Simulation summary

KPbBr3 (R-3c) by mBEEF -> enthalpy of formation -1.5 eV per atom
NaLaSi2O6 (P4/mmm) by PBEsol -> enthalpy of formation -2.8 eV per atom
Sr3Mg2Ag2Bi4 (P-3m1) by r²SCAN+D3(BJ) (remark: doubtful: it includes the strain energy of another functional's geometry) -> enthalpy of formation -0.7 eV per atom
AsSbSTe2 (Cm) by vdW-DF-C09 -> enthalpy of formation 0.0 eV per atom
Li2SiO3 (Cmc21) by LDA (remark: doubtful: it includes the strain energy of another functional's geometry) -> enthalpy of formation -2.8 eV per atom; vs experiment: formation enthalpy -1648.1 kJ/mol (298 K)
CdSnSTe (R3m) by PET-OMat-S (machine-learned potential) -> enthalpy of formation -0.4 eV per atom
Sc4Bi3Se (Cmmm) by r2SCAN -> enthalpy of formation -1.1 eV per atom
CsSiH (P21/m) by PET-MAD-S 1.6 (machine-learned potential) -> enthalpy of formation -0.1 eV per atom
BaCdPt (P4/nmm) by r2SCAN -> enthalpy of formation -0.7 eV per atom
ordered Sn1.5Si2.5Pb3 (R3m) by r2SCAN -> enthalpy of formation 0.3 eV per atom
Al4CN2O (I-42m) by PBEsol -> enthalpy of formation -1.4 eV per atom
MgSn5Se6 (C2/m) by HSE06 -> enthalpy of formation -0.5 eV per atom
Au7Pt2 (P-31m) by SevenNet-l3i5 (machine-learned potential) -> enthalpy of formation 0.0 eV per atom
ordered Mg1.75Cd0.25Si (P-43m) by r2SCAN -> enthalpy of formation -0.2 eV per atom
InBiS2 (R-3m) by MACE-MPA-0 (machine-learned potential) -> enthalpy of formation -0.4 eV per atom
WMo4Ni (P3m1) by PBEsol -> enthalpy of formation 0.4 eV per atom
MnRu5Si4 (P4/mmm) by PBEsol (remark: not the ground state) -> enthalpy of formation -0.6 eV per atom
Ta2NbW5 (Cmmm) by HSE06 -> enthalpy of formation -0.1 eV per atom
TiZrSnS6 (R3) by PBEsol (remark: doubtful: it includes the strain energy of another functional's geometry) -> enthalpy of formation -1.1 eV per atom
MnNi7 (Im-3m) by HSE06 (remark: doubtful) -> enthalpy of formation 0.0 eV per atom
SnMg2S3 (P3m1) by vdW-DF -> enthalpy of formation -1.3 eV per atom
CsK2Cu3C6 (C2/m) by r2SCAN -> enthalpy of formation 0.2 eV per atom
Sr2MgCl6 (C2/m) by MS-PBEl -> enthalpy of formation -2.2 eV per atom
MnFeCo2Ni4 (Pmm2) by PET-OMat-S (machine-learned potential) -> enthalpy of formation -0.1 eV per atom